ordered Si$_{0.5}$Ge$_{0.5}$O$_2$ [Cmmm, No. 65], neutral O vacancy defect ($\mathrm{Vac_{O}}$) (next to 1 Ge and 2 Si), relative to the pure elements, supercell of 24 atoms by r²SCAN -> ΔE$_f$ 5.15 eV
Ni$_5$ZrAs [P4/mmm, No. 123], neutral Ni vacancy defect ($\mathrm{Vac_{Ni}}$) (12-fold site), relative to the pure elements, supercell of 28 atoms by optB86b-vdW (remark: doubtful: it includes the strain energy of another functional's geometry) -> ΔE$_f$ 1.58 eV
TaCu$_2$KSe$_4$ [Pm, No. 6], neutral K vacancy defect ($\mathrm{Vac_{K}}$), relative to the pure elements, supercell of 32 atoms by PBEsol -> ΔE$_f$ 2.88 eV
KRbSe$_5$ [Cm, No. 8], neutral Rb self-interstitial ($\mathrm{Rb_{i}}$), relative to the pure elements, supercell of 28 atoms by r²SCAN -> ΔE$_f$ -0.42 eV
IrKS$_2$ [R$\bar{3}$m, No. 166], neutral Ir vacancy defect ($\mathrm{Vac_{Ir}}$), relative to the pure elements, supercell of 28 atoms by LDA (remark: doubtful: it includes the strain energy of another functional's geometry) -> ΔE$_f$ 2.73 eV
CoCrNb [Amm2, No. 38], neutral Cr vacancy defect ($\mathrm{Vac_{Cr}}$) (site 2 of 3), relative to the pure elements, supercell of 36 atoms by r²SCAN -> ΔE$_f$ 1.85 eV
V$_2$Ba$_2$O$_5$ [P4/mmm, No. 123], neutral Ba vacancy defect ($\mathrm{Va_{Ba}}$) (12-fold site), relative to the pure elements, supercell of 36 atoms by r²SCAN (remark: doubtful: the cells may be in different spin or electronic states, so their differences needn't come from the stated change) -> ΔE$_f$ 2.01 eV
AlCoV$_2$ [I4/mmm, No. 139], neutral vanadium vacancy defect ($\mathrm{Va_{V}}$) (next to 4 Al, 2 Co and 8 V), relative to the pure elements, supercell of 32 atoms by r²SCAN+rVV10 (remark: doubtful) -> ΔE$_f$ 2.65 eV
GeC [P2/m, No. 10], neutral interstitial O ($\mathrm{O_{i}}$), 32-atom simulation cell, Ge-rich chemical potentials by r²SCAN (remark: doubtful: it includes the strain energy of another functional's geometry) -> ΔE$_f$ -2.09 eV
CdHg4S2Se3 [Imm2], neutral Hg interstitial, 30-atom cell, from the pure elements by r²SCAN -> ΔE$_f$ 1.77 eV
K6MnTe4 [P63mc], neutral Te vacancy (8-fold site), 44-atom cell, from the pure elements by r²SCAN -> ΔE$_f$ 4.19 eV
Zn$_2$Pd$_8$As [Immm, No. 71], neutral Pd vacancy defect ($\mathrm{Vac_{Pd}}$) (next to 8 Pd and 4 Zn), relative to the pure elements, supercell of 33 atoms by HSE06 (remark: doubtful: it includes the strain energy of another functional's geometry) -> ΔE$_f$ 0.92 eV
AlGa$_6$PAs$_6$ [R3m, No. 160], neutral Al self-interstitial ($\mathrm{Al_{i}}$), relative to the pure elements, supercell of 42 atoms by HSE06 (remark: doubtful: it includes the strain energy of another functional's geometry) -> ΔE$_f$ 3.94 eV
B33 PtHf [Cmcm, No. 63], neutral Pt vacancy defect ($\mathrm{Vac_{Pt}}$), 24-atom simulation cell, Hf-rich chemical potentials by optB88-vdW (remark: doubtful: it includes the strain energy of another functional's geometry) -> ΔE$_f$ 1.33 eV
Fe3Pd13 [Amm2], neutral Pd vacancy (site 4 of 7), 32-atom cell, Pd-rich by PBEsol -> ΔE$_f$ 1.53 eV
Nb$_3$Ta$_2$HfC$_6$ [P3m1, No. 156], neutral Ta vacancy defect ($\mathrm{Vac_{Ta}}$) (site 2 of 2), relative to the pure elements, supercell of 48 atoms by r²SCAN+SOC (remark: doubtful: it includes the strain energy of another functional's geometry) -> ΔE$_f$ 4.51 eV